Formula  Space group  Theory  Theoretical electronic band gap [eV]
Cu$_{2}$Nb$_{4}$O$_{11}$  Cc, monoclinic  r2SCAN+U  1.55